Calculated properties

A Zn atom (bonded to 4 O at 1.90 to 2.08 Å) in amorphous In-Zn oxide (In:Zn = 1:2) (defect-free, quenched sample 7) was studied in HSE06 on r2SCAN geometries (remark: such values missed their lab check; a learned potential made the glass), where its ⁶⁷Zn C_Q equals 39.0 MHz.
A Zn atom (bonded to 4 O at 1.93 to 2.03 Å) in amorphous Ga-Zn mixed oxide with a molar Ga-to-Zn ratio of 1:1 (no defects, quench #6) was studied in HSE06 on r2SCAN geometries (remark: such values missed their lab check; a learned potential made the glass), where its ⁶⁷Zn C_Q equals 25.8 MHz.
Within rev-vdW-DF2, the reaction AlI3* → AlI2* + I* on Al-terminated θ-CuAl2(001) precovered with 1.1 iPr-amd per nm² (1.83 nm² cell, iPr-amd: N,N'-diisopropylacetamidinate) (remark: this method missed its lab check on clean surfaces' barriers; the surface itself rearranges; the layer rearranges into a higher form than its reference, and a lower one may exist; the clean surface's value is doubtful; the clean surface's cell may differ in width) is found to have a coverage-induced shift of the transition-state energy from its clean-surface value, both relative to the gas phase of -0.09 eV.
Within r2SCAN meta-GGA, nickel diffusion by exchange with a vacancy in niobium carbide (No. 225) (on the C sublattice, in a pair with one C vacancy) (remark: this method missed its lab check) is found to have a diffusion activation energy at constant vacancy concentration of 2.58 eV.
A Si atom (in Cl2HSi; bonded to H and 2 Cl, and to O of the surface) of reacted SiHCl3 (split into Cl2HSi (on Cu and O) and Cl (on Cu)) on clean Cu₂O(111) (adsorbate coverage of 0.81 per nm²) was studied in HSE06 ΔSCF on r2SCAN+rVV10 geometries (remark: not checked against measurements; another termination may be more stable; the surface is metastable, as it has a lower form; includes a rearrangement of the slab; other products may be lower; less sure, as electrons probably drifted into a level that the hole pulls down), where its Si 2p3/2 core-level shift relative to Si bonded to H and 3 Cl in gas-phase SiHCl₃ equals -1.33 eV.
Within r2SCAN meta-GGA, an O atom (bonded to 4 In; 2.72 Å from the defect) at an O vacancy holding one H (charge -1; as H on metal; the missing O was bonded to 3 In; nearest metals In at 1.4 Å, In at 2.2 Å, In at 2.6 Å, In at 3.6 Å and Ga at 3.8 Å) in amorphous In-Ga-Zn-O (In:Ga:Zn = 4:1:1) (remark: not checked against measurements; a learned potential made the glass; metals trap two of the electrons, and in HSE06 such forms are almost never as stable as charge +1; includes a lasting rearrangement of the glass; without the cell's charged background, about 0.2 eV higher per unit of positive charge; with the core hole its sign may differ) is found to have an initial-state O 1s core-level shift (CLS) from the mean O binding energy in the defect-free film of -0.34 eV and an O 1s binding energy shift in the initial-state approximation, relative to the same atom without the defect of 0.04 eV.
A Rh_C center in tungsten carbide (No. 187) was studied in PBEsol on r2SCAN geometries (remark: not checked against measurements), where its dissolution energy of Rh with bulk Rh and diamond as reference states equals 7.57 eV.
Within r2SCAN meta-GGA, an O atom (bonded to 3 Ga; 2.76 Å from the defect) at interstitial H (charge +1; as a hydroxyl; nearest metals Ga at 2.4 Å, Zn at 2.5 Å, Zn at 2.6 Å, Zn at 2.8 Å and Ga at 2.9 Å) in amorphous Ga-Zn mixed oxide with a molar Ga-to-Zn ratio of 1:2 (remark: not checked against measurements; a learned potential made the glass; includes a lasting rearrangement of the glass; without the cell's charged background, about 0.2 eV higher per unit of positive charge; with the core hole its sign may differ) is found to have an initial-state O 1s core-level shift (CLS) from the mean O binding energy in the defect-free film of 0.33 eV and an O 1s binding energy shift in the initial-state approximation, relative to the same atom without the defect of 0.20 eV.
gaseous InH2(PH3) (name: dihydrido(phosphine)indium) was studied in binary-encounter-Bethe (BEB) theory on G0W0 levels//ωB97X-D3(BJ) (remark: this method missed its lab check), where its maximum of the total ionization cross section σ_ion(E) for electron collisions equals 10.9 Å².
The band of the bend of GeH bonded to Cl and two Si (the higher in wavenumber of 2 such; one mode per cell) at the reacting site before the step Cl* + H* → HCl(g) (with one atom from each of two neighbouring top atoms that aren't dimerised (GeH-Cl and GeH-H); each site atom also has an outer H) on Si(001)-(2×1):H surface (termination intact outside the sites involved) (computational cell 2.4 nm² in area) was studied in r2SCAN+rVV10 (remark: not checked against measurements), where its IR intensity per cell from the dynamic dipole normal to the surface equals 9.0 km/mol.
Within rev-vdW-DF2//r2SCAN+rVV10, the reaction Ga(NH2)* + 2 F* → Ga vacancy + GaF2(NH2)(g) at a top Ga atom (originally bonded to 5 F) on GaF₃(01-12) surface at its five-coordinated site (periodic surface cell, 2.01 nm² in area) (remark: not checked against measurements) is found to have an E_des(etch product) of 4.44 eV.
Within HSE06-D3(BJ)//r2SCAN+rVV10 with a ωB97M-V cluster correction, the etch step (*CH2)2(*O)SiF + HF(g) + H2O(g) → (*CH2)2SiF2 + *OH + H2O(g) (HF breaking the Si-O back bond, with H2O as the proton's relay; CH2 in place of two of the site's O neighbours) on α-cristobalite SiO₂(101) slab terminated by 4.9 single Si–OH groups per nm² of surface (simulation box with 1.63 nm² in-plane area) (remark: not checked against measurements; a better way to the gas may need less) is found to have a desorption energy E_des of the volatile product of 0.61 eV.
Within ωB97M-V/C-PCM//B3LYP-D4, F⁻ attack on a SiF₃-OSi(OH)₃ cluster representing SiO₂ with Si–O bond rupture in aqueous medium (associative pathway, 6 additional explicit waters, etchant concentration 1 mol/L) (remark: this method missed its lab check) is found to have a ΔG(separated reactants → adduct Int4) at 25 °C of -33.0 kJ mol⁻¹, a Gibbs free energy of the fifth transition state (Si–O bond cleavage) relative to the separated reactants at 25 °C of -22.7 kJ mol⁻¹ and a G_rel of the product complex (25 °C, reference: infinitely separated reactants) of -38.0 kJ mol⁻¹.
Within HSE06 on r2SCAN geometries, InGaZnO₄ (R3m) containing 1.4×10²¹ cm⁻³ of Ta_Zn defects (11.1% of Zn sites) (crystal with separate Ga and Zn layers, neutral dopants in a periodic supercell, undoped r2SCAN lattice parameters, C_s site symmetry, without SOC) (remark: not checked against measurements; another form is close in energy, and other methods may prefer it) is found to have a height of the Fermi level above the conduction band bottom for rigid-band doping of the pure crystal to the same free-electron density of 1.896 eV and a N(E_F) of the undoped host with rigid bands filled to the same electron concentration of 3e+21 per eV per cm³.
Within r2SCAN meta-GGA, the bound I–vacancy pair, with the vacancy on the N site, in AlTiN₂ (No. 141) (I, neighbours: 3×Al, 3×Ti, 10×N) (remark: not checked against measurements; the small cell strains the interstitial, raising its energy; the small cell strains the trapped impurity, raising its energy) is found to have an interstitial I–vacancy binding energy without zero-point correction (positive = attractive) of 5.89 eV and a binding energy E_b between the vacancy and the I interstitial (zero-point vibrations included, positive if binding is favourable) of 5.89 eV.
Interstitial Ar in ceria (CeO2) (Fm-3m) was studied in r2SCAN meta-GGA (remark: the spin is unsure; a lower state may be missing), where its number of unpaired electrons in the 0 charge state equals 0.0.
Within DFT-LDA, polar orthorhombic (Pca21) HfO₂ with Si on 6.25% of the cation sites and Sn on 6.25% of the cation sites (fully relaxed, one Hf₂₈Si₂Sn₂O₆₄ SQS, uniform shift-across (SA) switching path through Pbcm, O passing through the cation planes) (remark: the same calculation in r2SCAN+rVV10 missed its lab check; the polar phase is strongly distorted; real films switch at far lower fields) is found to have a theoretical intrinsic coercivity from the steepest slope of the polarization-reversal path, forward of 16.1 MV/cm and an intrinsic coercive field from the maximum slope of the switching path, backward of 19.2 MV/cm.
Within PBEsol ΔSCF on HSE06 geometries, a C atom (bonded to 4 Si at 1.83 to 1.90 Å; 2.2 Å from the defect's centre; 4.0 Å into the 4H-SiC from the interface at the Si face (0001) of 4H-SiC) at interstitial H (charge -1; 2.5 Å into the 4H-SiC from the interface at the Si face (0001) of 4H-SiC) in a stack of nitrided SiO2 on the polar faces of 4H-SiC (remark: atoms' shifts narrowly missed their lab check; one small model of the interface) is found to have a shift in the carbon 1s core-electron binding energy from its mean inside the pristine 4H-SiC of -0.89 eV, a C 1s binding energy shift due to initial-state effects, relative to the line averaged over the 4H-SiC interior before the defect is introduced of -0.91 eV and a total minus initial-state C 1s core-level shift, both referenced to the mean line inside defect-free 4H-SiC of 0.02 eV.
Within B2GP-PLYP-D3(BJ)//ωB97X-D3(BJ), the gas-phase ion-pair formation e⁻ + IrCp(CO)(thf) → IrCp(CO)⁻ + THF⁺ + e⁻ (thf: tetrahydrofuran) (remark: not checked against measurements) is found to have a thermochemical threshold at 0 K of 8.90 eV.
Within r2SCAN meta-GGA, polar orthorhombic (space group No. 29) ZrO₂ co-substituted with La (6.25% of cation sites) and Sc (6.25% of cation sites) plus compensating O-site vacancies (3.12% of O sites) (σ = 0, Zr₂₈La₂Sc₂O₆₂ SQS (one configuration), monodomain, direction 1 = longest axis, direction 3 = +P defined from the fluorite structure) (remark: not checked against measurements; a more distorted form of the stress-free polar phase is lower) is found to have a stiffness coefficient C11 of 315 GPa, a stiffness coefficient C22 of 346 GPa, a stiffness coefficient C33 of 357 GPa, a stiffness coefficient C23 of 122 GPa, a stiffness coefficient C13 of 104 GPa and a stiffness coefficient C12 of 126 GPa.
the aqueous In(OH)F(H₂O)-OIn(OH)₂(H₂O) + H₃PO₄ reaction (In–O cleavage, In₂O₃ cluster model) (1 M etchant, 3 more waters treated explicitly, bond from the metal to the incoming group forms first) was studied in ωB97M-V/SMD//B3LYP-D4 (remark: this method missed its lab check; the metal has fewer neighbors than in many solids, so may react far more easily than its film; the metal may hold too few waters; ωB97M-V's barriers on metals are below measured ones; forms with a further bridge, which can be much lower, were left out), where its in vacuo electronic energy contribution to the free energy of activation at 25 °C equals 14.5 kJ mol⁻¹, its ΔΔG‡_solv (continuum model, 25 °C) equals 26.8 kJ mol⁻¹, its ZPE contribution to ΔG‡ at 25 °C equals 2.5 kJ mol⁻¹, its thermal enthalpy correction to ΔG‡ (excluding ZPE) at 25 °C equals -4.2 kJ mol⁻¹ and its −TΔS‡ at 25 °C equals 8.6 kJ mol⁻¹.
Within RPBE + transition-state theory with a kT/h prefactor, an O dangling bond with a single Si backbond near the SiO₂/Si-strained Si₀.₅Ge₀.₅(001) interface (5.3 Å into the amorphous SiO2 from interface 1, total charge 0, reaction: O-H + H′2 → O-H′ + HH′) (remark: one path at one site in one model; the reactants have a lower arrangement; the same calculation in HSE06 missed its lab check) is found to have an order of magnitude, log10(k/s⁻¹), of the forward rate with zero-point vibrational energy correction at 125 °C of -19.3 and an order of magnitude, log10(k/s⁻¹), of the forward rate with zero-point vibrational energy correction at 400 °C of -5.9.
La on Hf's site next to interstitial F in monoclinic HfO2 (P21/c) (in its lowest form at each charge) was studied in r2SCAN meta-GGA (remark: not checked against measurements), where its relaxation volume at charge -2, Fermi level at the top of the valence band equals 19.2 Å^3, its relaxation volume ΔV_rel of the -2 charge state, Fermi energy at the conduction band edge equals 17.5 Å^3, its change in formation energy per unit tensile biaxial strain in the (001) plane for charge state -2 with the Fermi level at the valence band maximum equals -251 meV/% and its strain derivative of the defect formation energy under uniaxial tension along [100], charge state -2, Fermi level at the VBM equals -139 meV/%.
the gas-phase protolysis WHCl5 + H2 → WH2Cl4 + HCl was studied in transition-state theory with Eckart tunneling on r2SCAN-D4//ωB97X-D3(BJ) (remark: the same calculation in ωB97M-V missed its lab check on rates; a lower saddle may exist), where its log10 k_HPL at 100 °C (k in cm³/molecule/s) equals -23.6, its log10 k_HPL at 200 °C (k in cm³/molecule/s) equals -21.2, its log10 k_HPL at 300 °C (k in cm³/molecule/s) equals -19.6 and its log10 k_HPL at 400 °C (k in cm³/molecule/s) equals -18.4.
the reaction ZrCpCl2* → ZrCpCl* + Cl* on Al-terminated D023-ZrAl3(110) was studied in RPBE//rev-vdW-DF2 (remark: this method puts whole depositions too far uphill), where its reaction energy at infinite separation of the adsorbed species equals -0.31 eV.
polar orthorhombic (Pca21) ZrO₂ with Ca on 6.25% of the cation sites and Mo on 6.25% of the cation sites (σ = 0, Zr₂₈Ca₂Mo₂O₆₄ SQS (one configuration), monodomain, direction 1 = longest axis, direction 3 = +P defined from the fluorite structure) was studied in r2SCAN+rVV10 (remark: not checked against measurements), where its stiffness coefficient C11 equals 311 GPa, its stiffness coefficient C22 equals 350 GPa, its stiffness coefficient C33 equals 346 GPa, its stiffness coefficient C23 equals 111 GPa, its stiffness coefficient C13 equals 89 GPa and its stiffness coefficient C12 equals 114 GPa.
Within r2SCAN+rVV10, ZrO₂:Ce (Pca2₁, Ce on 12.5% of cation sites) ((001) epitaxial film, +2% biaxial strain, alloy modeled by one Zr₂₈Ce₄O₆₄ SQS) is found to have a (σ_xx + σ_yy)/2 with z along the plane normal, tensile positive of 7.4 GPa.
Within optB88-vdW//rev-vdW-DF2, the reaction 3 HfCpCl3(g) + 21/4 N2H4(g) → Hf3N4(s) + 3 CpH(g) + 3/2 H2(g) + 9/4 N2(g) + 9 HCl(g) + 2 NH3(g) (remark: this method missed its lab check, putting depositions too far uphill) is found to have a ΔE_elec of reaction of 1.83 eV, a reaction free energy at 200 °C with each gas at 1 bar of -5.59 eV, a reaction free energy at 300 °C with each gas at 1 bar of -6.77 eV and a reaction free energy at 400 °C with each gas at 1 bar of -7.95 eV.
An In atom (bonded to 5 O; to 6 O without the defect; 2.32 Å from the defect) at an O vacancy holding two H (charge +2; as one H on metal and a hydroxyl; the missing O was bonded to 2 In and 1 Ga; nearest metals Ga at 1.8 Å, In at 2.0 Å, In at 2.3 Å, In at 3.2 Å and In at 3.5 Å) in amorphous In-Ga-Zn oxide (In:Ga:Zn = 10:1:1) was studied in r2SCAN meta-GGA (remark: such values missed their lab check, which had only other elements; a learned potential made the glass), where its ¹¹⁵In nuclear quadrupole coupling constant (C_Q) equals -261 MHz and its quadrupole asymmetry parameter η equals 0.85.
Within LC-ωPBE-D3(BJ)/SMD//B3LYP-D4, Si–O bond cleavage in Si(OH)₃-OPO(OH)₂ (a cluster model of phosphosilicate glass) by H₂F₃⁻ in aqueous solution (associative pathway, 3 additional explicit waters, etchant concentration 1 mol/L) (remark: this method missed its lab check) is found to have an activation free energy at 25 °C (largest rise from the reactants or any earlier minimum) of 41.0 kJ mol⁻¹ and a per-bond log10 TST rate (rate in s⁻¹) for 1 M etchant at T = 25 °C of 5.6.
An O atom (neighbours Ga at 1.85 Å (which has 4 O), Ga at 1.86 Å (4 O), In at 2.23 Å (5 O); 2.84 Å from the defect) at an O vacancy holding one H (charge +1; as H on metal; the missing O was bonded to 1 In and 2 Ga; nearest metals Ga at 2.1 Å, In at 2.5 Å, Ga at 2.6 Å, Ga at 3.2 Å and Ga at 3.4 Å) in amorphous In-Ga-Zn oxide (In:Ga:Zn = 1:4:1) was studied in LAK on r2SCAN geometries (remark: such values missed their lab check; a learned potential made the glass), where its ¹⁷O quadrupole coupling constant (C_Q) equals 5.49 MHz and its quadrupole asymmetry parameter η equals 0.24.
Within ωB97M-V/SMD//B3LYP-D4, the wet-etch intermediate for breaking the Zr-N bond of ZrF₃-NH₂ (cluster model for the oxidised surface of Zr nitride) with aqueous HF (3 further explicit waters, etchant at 1 mol/L, a path on which the metal first binds the new group; at this point: with the bond whole and a new group other than water on the metal) is found to have a Zr(central)–N(leaving) Wiberg index of 0.34, an IAO-derived charge of the zirconium center of 1.91 e, an IAO charge q(N) of the leaving atom of -0.81 e and a Wiberg bond index (WBI) for the new Zr-O bond of 0.37.